{"formula": "Al4CO4", "sg": "#36", "case": "hole transport", "xc": "PBEsol on HSE06 bands", "remark": "At their thermal speed the carriers would travel less than 0.5 nm between collisions, so transport in bands, which the calculation assumes, doesn't hold", "conductivity effective mass along a at 300 K [m₀]": 5.6, "300 K effective mass for conductivity in the b direction [m₀]": 20, "conductivity effective mass m*σ along c (T = 300 K) [m₀]": 14}
{"formula": "YVO4", "sg": "#141", "case": "hole transport", "xc": "PBEsol on HSE06 bands", "remark": "At their thermal speed the carriers would travel less than 0.5 nm between collisions, so transport in bands, which the calculation assumes, doesn't hold", "conductivity effective mass along a at 300 K [m₀]": 3.2, "conductivity effective mass m*σ along c (T = 300 K) [m₀]": 7.1}
{"formula": "β-GaS", "sg": "P63/mmc", "case": "electrons", "xc": "PBEsol on HSE06 bands", "conductivity effective mass along a at 300 K [m₀]": 0.46, "conductivity effective mass m*σ along c (T = 300 K) [m₀]": 1.4}
{"formula": "1T-PtS2", "case": "hole transport", "xc": "PBEsol on HSE06 bands+SOC", "remark": "Along at least one direction, the mobility isn't converged", "conductivity effective mass along a at 300 K [m₀]": 1.1, "conductivity effective mass m*σ along c (T = 300 K) [m₀]": 0.71}
{"formula": "hexagonal CdTe", "case": "n-type conduction", "xc": "PBEsol on HSE06 bands+SOC", "conductivity effective mass along a at 300 K [m₀]": 0.11, "conductivity effective mass m*σ along c (T = 300 K) [m₀]": 0.099}
{"formula": "Sn3GeO8", "sg": "Immm", "case": "holes", "xc": "PBEsol on HSE06 bands", "conductivity effective mass along a at 300 K [m₀]": 2.0, "300 K effective mass for conductivity in the b direction [m₀]": 1.3, "conductivity effective mass m*σ along c (T = 300 K) [m₀]": 1.4}